protonolysis reaction W(OH)Cl5(g) + H2O(g) → W(OH)2Cl4(g) + HCl(g) | PW6B95-D3(BJ)//ωB97X-D3(BJ) (remark: the same calculation in ωB97M-V missed its lab check on activation energies) | enthalpy of activation at 298 K (singlet pathway, from separated reactants) 66.5 kJ/mol
the gas-phase protolysis Rh(EtCp)(CO)2 + CH3OH → Rh(CH3O)(CO)2 + EtCpH, EtCpH: 1-ethylcyclopentadiene | PBE0-D3(BJ)//ωB97X-D3(BJ) (remark: the same calculation in ωB97M-V missed its lab check on activation energies; the saddle lies below the separated products) | enthalpy of activation at 298 K (singlet pathway, from separated reactants) 90.8 kJ/mol